## ScInAl [P-6m2], (11-20) facet, 7.0 Å film
r2SCAN meta-GGA results
surface formation energy: 1.00 J m⁻²

## Ta3Mo [Fm-3m], (110) surface, 4.6 Å film
DFT (PBEsol) results
vacuum work function: 4.63 eV

## SnGeTe2 [Pmc21]
PET-OMat-S (machine-learned potential) results
remark: doubtful: it includes the strain energy of another functional's geometry
ΔH_f: -0.15 eV per atom

## CrAl3, (0001) surface slab, about 9 Å thick, with In for the outermost Al
PBEsol+SOC results
vacuum work function: 3.97 eV

## ZrMo2Se4Te2 [Cm]
rVV10 results
mean atomic volume: 24.4 Å^3/atom

## HfZr4CN4 [Imm2], (010) facet, 4.6 Å film
HSE03 results
remark: doubtful: it includes the strain energy of another functional's geometry
surface formation energy: 1.65 J m⁻²

## cubic SrMnO3
r2SCAN meta-GGA results
net spin moment: 0.61 μB/atom

## Zr4CoAg [P4/mmm], (110) surface, 4.5 Å film
HSE12s results
remark: doubtful: the cells may be in different spin or electronic states, so their differences needn't come from the stated change
net spin moment: 0.06 μB/atom

## CaMgSbI [R-3m], two-dimensional (2D) nanosheet, 1 layer
r2SCAN+D3(BJ)-ATM+SOC results
valence band maximum below the vacuum level: 5.23 eV

## BaMg2Ga6 [Immm], (100) facet, 4.3 Å film
r2SCAN meta-GGA results
vacuum work function: 3.15 eV

## monoclinic ZnAs2, Ni incorporated on the Zn sublattice (site 1 of 2), 1 in 8
PBEsol+SOC results
remark: doubtful: the moment doesn't fit the electron count, so bands are partly filled on this k-mesh
total spin magnetic moment of the cell: 0.542 μ_B
largest local magnetic moment (spin contribution): 0.261 μ_B
maximum absolute m_orb over all atomic sites: 0.024 μ_B

## Rb2ReBr6 [Fm-3m], (110) facet, 11.1 Å film
HSE06 hybrid DFT results
remark: not the ground state
surface formation energy: 0.08 J m⁻²